Relaxed structures from a DFT study of In on B's site in Al7BN8 (Cm)

They can include metastable forms and reference structures, such as a clean host or a free molecule. Learned potentials proposed many of the starting structures, and made any amorphous part.

A periodic cell (Al42B5InN48, charge -4), relaxed in DD-RSH-CAM with forces of up to 0.15 eV/Å left:
96
Lattice="9.7657 0 0.0055 4.8829 -9.1373 0.0027 -0.0177 0 -10.5579" pbc="T T T"
N 7.995 -9.129 -10.484
Al 9.704 -6.12 -10.51
Al 4.885 -3.103 -10.534
N 7.999 -3.131 -10.476
Al 9.869 -3.072 -10.508
Al 0.01 -0.02 -10.529
Al 4.998 -0.043 -10.522
N 10.445 -7.647 -9.704
Al 12.282 -7.615 -9.722
Al 7.411 -7.522 -9.678
Al 2.489 -4.639 -9.687
N 5.505 -7.637 -9.62
N 5.531 -4.592 -9.605
N 10.384 -4.602 -9.636
Al 2.492 -1.556 -9.646
N 5.503 -1.589 -9.646
Al 7.36 -1.621 -9.615
N 10.36 -1.527 -9.589
Al 7.459 -4.698 -9.536
N 8.368 -6.414 -8.512
Al 9.844 -7.482 -7.951
Al 4.867 -7.6 -7.853
N 12.745 -7.494 -7.873
N 3.047 -4.78 -7.856
Al 9.713 -4.653 -7.878
N 3.152 -1.819 -7.943
Al 4.989 -1.565 -7.859
Al 4.952 -4.593 -7.84
N 7.797 -1.62 -7.758
Al 9.696 -1.614 -7.828
N 7.839 -4.194 -7.661
In 7.408 -9.014 -7.094
B 12.234 -6.104 -7.062
N 10.338 -9.094 -6.99
N 5.555 -6.115 -6.981
N 10.631 -6.076 -7.006
Al 7.397 -5.926 -7.021
Al 2.475 -3.219 -6.97
N 10.391 -3.105 -6.99
N 5.671 -3.043 -6.951
B 7.297 -2.978 -6.956
N 0.329 -0.057 -6.976
Al 12.247 -9.08 -6.936
N 12.751 -6.12 -5.599
N 8.027 -6.108 -5.277
Al 9.933 -6.105 -5.255
Al 9.772 -3.075 -5.253
N 7.871 -2.999 -5.328
Al 9.829 -9.135 -5.172
Al 4.837 -6.122 -5.238
N 3.092 -3.121 -5.207
Al 4.967 -3.064 -5.223
Al 9.745 -0.029 -5.185
N 12.767 -9.096 -5.144
N 3.1 -0.064 -4.978
N 5.5 -7.642 -4.356
N 5.513 -4.603 -4.365
Al 7.388 -4.59 -4.375
Al 7.386 -7.593 -4.304
N 10.412 -7.608 -4.306
Al 2.558 -4.723 -4.264
N 10.399 -4.568 -4.336
N 10.356 -1.565 -4.315
N 5.497 -1.548 -4.301
Al 7.358 -1.494 -4.281
Al 12.314 -7.485 -4.224
Al 2.487 -1.636 -4.243
Al 4.863 -7.606 -2.583
N 7.945 -4.706 -2.567
Al 4.869 -4.631 -2.599
Al 9.877 -4.6 -2.556
Al 9.874 -7.613 -2.538
N 7.938 -7.473 -2.509
Al 4.938 -1.591 -2.53
Al 9.825 -1.524 -2.527
N 12.758 -7.993 -2.367
N 2.99 -4.252 -2.41
N 3.027 -1.645 -2.421
N 7.918 -1.492 -2.449
Al 12.334 -6.111 -1.874
N 5.714 -6.112 -1.758
B 7.364 -6.102 -1.767
N 5.548 -9.128 -1.697
Al 7.388 -9.104 -1.68
N 10.458 -6.102 -1.68
N 5.544 -3.12 -1.699
Al 7.384 -3.143 -1.66
B 2.486 -3.016 -1.659
N 10.562 -3.033 -1.688
N 5.68 -0.073 -1.704
B 7.359 -0.106 -1.661
N 7.843 -6.082 -0.333
N 2.997 -3.056 -0.106
N 7.902 -0.098 -0.063
Al 5.042 -6.103 -0.002
N 12.935 -6.111 -0.05
